Crystal; Symmetry; Case; Functional; Remark; Surface energy γ [J/m²]
aluminum tin oxide (Al₂SnO₄); Ama2; (010) surface plane; r2SCAN meta-GGA; -; 1.05
KZnScTe3; Cmcm; (041) surface; r2SCAN meta-GGA; perhaps lowered by a distortion; 0.30
HfTiAs; Pnma; (210) surface; r2SCAN meta-GGA; -; 1.73
La4Ir; I41/amd; (001) surface; GGA-PBEsol; -; 0.84
NaBi2FeO6; P21; (010) surface; r2SCAN+U; may be polar; 0.87
Cu₁₆B₁₅AsSe₃₂; I-4; (110) surface plane; r2SCAN meta-GGA; -; 0.19
scandium iron germanide (ScFeGe); P-62m; (21-31) surface plane; r2SCAN meta-GGA; -; 1.65
gadolinium zinc germanide (Gd₂Zn₆Ge₃); P-62m; (10-10) surface plane; r2SCAN meta-GGA; -; 1.18
intermetallic TaCoNi₂; Amm2; (011) surface plane; r2SCAN meta-GGA; -; 2.58
Ca3Ga2Si2; Immm; (001) surface; r2SCAN meta-GGA; -; 0.55
AgCu₂PSe₄; I-42m; (102) surface plane; r2SCAN meta-GGA; -; 0.36
Bi₈NiIn₃Nb₄O₂₈; P1; (101) surface plane; r2SCAN meta-GGA; -; 0.88
intermetallic Hf₃Re; Immm; (013) surface plane; r2SCAN meta-GGA; -; 2.16
PdSe; P42/m; (210) surface; r2SCAN+rVV10; -; 0.99
zirconium titanium nitride (ZrTiN₂); P4/mmm; (001) surface plane; r2SCAN meta-GGA; -; 1.56
RuIn3Al8Sb12; P1; (10-1) surface; r2SCAN+rVV10; perhaps lowered by a distortion; 0.72